First-principles data

HSE06 run on (100)-oriented W₂GeSi₃ surface (P2₁/m), 9.1 Å film finished: workfunction = 4.5 eV
PBEsol run on (0001)-oriented Co₃Ga₂Al₂ surface (R-3m), 12.8 Å film finished: workfunction = 4.8 eV
HSE06 run on (101)-oriented Hf₂MnB₂ surface (P4/mbm), 5.8 Å film (remark: doubtful) finished: workfunction = 3.6 eV
HSE06 run on (100)-oriented PdAuAgIn surface (I-4m2), 6.2 Å film finished: workfunction = 4.3 eV
r2SCAN run on (110)-oriented ZrTaIr₂ surface (P4/mmm), 10.5 Å film finished: workfunction = 4.2 eV
PBEsol run on (10-10)-oriented CaCuBi surface (P6₃mc), 11.9 Å film (remark: doubtful: the cells may differ in a second way, such as a distortion that only some of them made, so their differences needn't come from the stated change) finished: workfunction = 3.9 eV
r2SCAN run on Ti3Co2Cu (P4/mmm), (110) surface, 6.3 Å film (remark: doubtful) finished: workfunction = 4.1 eV
PBEsol run on (110)-oriented Nb₄Mo₃Cr surface (P4/mmm), 4.5 Å film finished: workfunction = 4.5 eV